Computed values

1. YPt4Ga (Cmcm): DFT (r2SCAN) yttrium 4d occupation number per atom 2.0, normalized first moment of the occupied Y 4d projected density of states about EF -3.24 eV, platinum 5d occupation number per atom 9.0, normalized first moment of the occupied Pt 5d projected density of states about EF -3.30 eV, gallium 4s occupation number per atom 1.2, normalized first moment of the occupied Ga 4s projected density of states about EF -7.52 eV
2. Sc₃Rh₄Ga₂ (P3̄m1, #164): DFT (r2SCAN) gallium 4p occupation number per atom 2.4, normalized first moment of the occupied Ga 4p projected density of states about EF -3.25 eV
3. Ba₅Ru₂O₁₀ (P6₃/mmc, #194): DFT (r2SCAN) barium 5p occupation number per atom 5.9, VBM-referenced center of mass of the occupied Ba 5p partial DOS -11.42 eV, ruthenium 4d occupation number per atom 5.6, VBM-referenced center of mass of the occupied Ru 4d partial DOS -4.23 eV, oxygen 2p occupation number per atom 5.1, VBM-referenced center of mass of the occupied O 2p partial DOS -2.56 eV
4. Fr₂NaTlCl₆ (Fm3̄m, #225): r²SCAN+rVV10 thallium 6s occupation number per atom 1.0, VBM-referenced center of mass of the occupied Tl 6s partial DOS -5.62 eV, thallium 6p occupation number per atom 1.4, chlorine 3p occupation number per atom 5.6, VBM-referenced center of mass of the occupied Cl 3p partial DOS -0.87 eV
5. TlCuHg2F8 (P-1): r²SCAN+U mercury 5d occupation number per atom 9.9, normalized first moment of the occupied Hg 5d projected density of states about EF -5.87 eV, fluorine 2p occupation number per atom 5.7, normalized first moment of the occupied F 2p projected density of states about EF -4.79 eV
6. HgCdSeS (R3m): r²SCAN+rVV10 mercury 5d occupation number per atom 10, VBM-referenced center of mass of the occupied Hg 5d partial DOS -6.53 eV, cadmium 4d occupation number per atom 10, VBM-referenced center of mass of the occupied Cd 4d partial DOS -8.26 eV, selenium 4p occupation number per atom 5.0, VBM-referenced center of mass of the occupied Se 4p partial DOS -2.38 eV
7. BaMn₃(CO₃)₄ (R32, #155): r²SCAN+U barium 5p occupation number per atom 5.9, VBM-referenced center of mass of the occupied Ba 5p partial DOS -11.43 eV, manganese 3d occupation number per atom 5.2, VBM-referenced center of mass of the occupied Mn 3d partial DOS -2.29 eV, carbon 2p occupation number per atom 1.4, VBM-referenced center of mass of the occupied C 2p partial DOS -7.09 eV
8. ErAu₄ (I4/m, #87): DFT (r2SCAN) erbium 5d occupation number per atom 2.4, normalized first moment of the occupied Er 5d projected density of states about EF -3.39 eV, gold 5d occupation number per atom 9.7, normalized first moment of the occupied Au 5d projected density of states about EF -4.67 eV
9. Tl₂Hg₃Te₄ (C2/c, #15): r²SCAN+rVV10 thallium 6s occupation number per atom 1.9, VBM-referenced center of mass of the occupied Tl 6s partial DOS -4.94 eV, thallium 6p occupation number per atom 1.2, mercury 5d occupation number per atom 9.9, VBM-referenced center of mass of the occupied Hg 5d partial DOS -6.92 eV, tellurium 5s occupation number per atom 1.9
10. LaBi₃ (Cmcm, #63): r²SCAN+rVV10 lanthanum 5d occupation number per atom 2.2, lanthanum 4f occupation number per atom 0.2, normalized first moment of the occupied La 4f projected density of states about EF -1.36 eV, bismuth 6s occupation number per atom 1.8, normalized first moment of the occupied Bi 6s projected density of states about EF -10.86 eV, bismuth 6p occupation number per atom 3.2
11. RhPd₂Sn₂ (Cmc2₁, #36): DFT (r2SCAN) rhodium 4d occupation number per atom 8.5, normalized first moment of the occupied Rh 4d projected density of states about EF -2.32 eV, palladium 4d occupation number per atom 9.4, normalized first moment of the occupied Pd 4d projected density of states about EF -3.34 eV, tin 5s occupation number per atom 1.4, normalized first moment of the occupied Sn 5s projected density of states about EF -8.10 eV
12. Zr₃Cu (Imm2, #44): DFT (r2SCAN) zirconium 4d occupation number per atom 3.2, normalized first moment of the occupied Zr 4d projected density of states about EF -1.56 eV, copper 3d occupation number per atom 9.6, normalized first moment of the occupied Cu 3d projected density of states about EF -3.54 eV